formula; theory; acceptor level EA [eV]
Al-doped 4H-SiC (10^19.95 cm⁻³) grown at 2000 °C with an anion share of 1; HSE06 with charged-cell correction; 0.213